Task: estimate the r2SCAN+rVV10 result for an S vacancy with added 2 F near the interface of amorphous Al2O3 on monolayer MoS2 (1.5 Å into the monolayer MoS2 from interface 1) (remark: one site in one model; includes a wider rearrangement of the stack; its depth differs with its charge; the same calculation in HSE06 missed its lab check).
Answer: ε(0/-1) − E_VBM (monolayer MoS2) 1.22 eV

Q: What does HSE06+D3(BJ) give for a near-interfacial H_i defect in the a-SiO2/single-layer MoS2 heterostructure (0.4 Å into the monolayer MoS2 from interface 2, bonded to 1 O at charge +1, bonded to 1 S at charge -1) (remark: one site in one model; its depth differs with its charge; this method missed its lab check)?
A: The ε(+1/0) − E_VBM (monolayer MoS2) is 1.56 eV, the (+1/0) CTL below the CBM of monolayer MoS2 is 0.56 eV, the trap energy ET − EV for the +1/0 transition, with respect to the a-SiO2 valence band is 4.33 eV and the E_CBM(a-SiO2) − ε(+1/0) is 3.14 eV.

Q: What does HISS give for S on O's site near the interface of amorphous HfO2 on monolayer MoS2 (1.2 Å into the amorphous HfO2 from interface 1, at a site bonded to 3 Hf) (remark: one site in one model; a metastable level in HSE06; includes a wider rearrangement of the stack; not converged with the cell's size; the same calculation in HSE06 missed its lab check)?
A: The ε(+3/+2) − E_VBM (monolayer MoS2) is 0.55 eV.